Computed values

When HfZrS6 (Pm) is calculated with MACE-MPA-0+D3(BJ) (machine-learned potential), the volume per atom is 20 A^3/atom.